Simulation summary

We ran r2SCAN+rVV10 on ZnEt2 adsorbed on bare amorphous HfO2 (adsorbed without dissociation, 0.84/nm²) (remark: one small patch, and a learned potential made the glass; at best metastable, as a reacted form is lower in r2SCAN+rVV10) and found that its shortest C(adsorbate)-Hf(surface) bond length is 2.33 Å, its shortest H(adsorbate)-Hf(surface) bond length is 2.30 Å, its shortest Zn(adsorbate)-O(surface) bond length is 2.06 Å, its largest Zn-C bond length change upon adsorption is 0.289 Å, its largest C-H bond length change upon adsorption is 0.014 Å and its largest C-C bond length change upon adsorption is 0.011 Å.